First-principles data

Q: What does r²SCAN give for S-site As (As_S) (site 2 of 3) in Ba2Sn3S8 (barium tin sulfide) [C2/m] (1 of 16 replaced)?
A: The energy of substitution is 2.00 eV.

Task: estimate the vdW-DF2 result for Sn-site Ag (Ag_Sn) in Cu3Au-type Pt3Sn (1 of 8 replaced).
Answer: energy of substitution 0.92 eV

Task: estimate the SevenNet-0 (machine-learned potential) result for Rb-site Ba (Ba_Rb) (site 2 of 2) in Rb4KH5 (rubidium potassium hydride) [R-3m] (1 of 12 replaced).
Answer: energy of substitution -1.26 eV

Q: What does HSE06+D3(BJ) give for Se-site N (N_Se) in 2H-niobium diselenide (1 of 16 replaced)?
A: The energy of substitution is 1.32 eV.

Task: estimate the GGA-PBEsol result for Si substituting for Ga (site 2 of 2) in InGa2Al3Sb6 [Cm] (1 in 6) (remark: doubtful).
Answer: energy of substitution 1.03 eV

Task: estimate the r²SCAN result for Pd-site Ti (Ti_Pd) in orthorhombic palladium monosilicide (1 of 16 replaced).
Answer: energy of substitution 0.47 eV

Q: What does GAM give for Ti-site Hf (Hf_Ti) in ilmenite-type nickel titanate (1 of 8 replaced) (remark: not the ground state; doubtful: it includes the strain energy of another functional's geometry)?
A: The energy of substitution is -0.86 eV.

Q: What does HSE06 give for Au-site Li (Li_Au) in Pt-Au-Ga compound Pt6AuGa [P4/mmm] (1 of 4 replaced) (remark: doubtful: it includes the strain energy of another functional's geometry)?
A: The energy of substitution is -1.87 eV.

Q: What does PET-OMat-S (machine-learned potential) give for Cs substituting for Ba in Ba2Au3AgGa4 [C222] (1 in 6)?
A: The energy of substitution is 1.93 eV.

Q: What does r²SCAN give for vanadium-site Ni (Ni_V) in VNbO4 (vanadium niobium oxide) [Pbcn] (1 of 8 replaced)?
A: The energy of substitution is 3.10 eV.

Task: estimate the r²SCAN result for Pb substituting for Sr (10-fold site) in Sr4OCl6 [P63mc] (1 in 16).
Answer: energy of substitution 4.12 eV

Task: estimate the r2SCAN+D3(BJ) result for Ge substituting for In in chalcopyrite AgInS2 [I-42d] (1 in 8).
Answer: energy of substitution 1.90 eV